First-principles data

## wilkmanite (Ni3Se4) in C2/m, +4.5% biaxial strain in the (010) plane
SevenNet-0 (machine-learned potential) results
energy relative to the unstrained cell: 12.46 meV/atom
mean in-plane stress, positive in tension: 2.444 GPa